DFT results

- clean tungsten (110) surface, reaction [C7H5O]* + HfCp(NMe2)3 → NMe2* + [C7H5O]Hf(C5H5)(NMe2)2* (HfCp(NMe2)3 = (cyclopentadienyl)tris(dimethylamido)hafnium) at a full inhibitor layer of benzaldehyde (bound by benzaldehyde → C7H5O* + ½ H2; 2.0 per nm²), surface cell area 1.48 nm²: r2SCAN+rVV10 Bader net atomic charge of the reacting W at the saddle point 0.26 e, Bader net atomic charge of the reacting O at the saddle point -1.21 e, Bader net atomic charge of the reacting Hf at the saddle point 2.38 e, Bader net atomic charge of the reacting N at the saddle point -1.16 e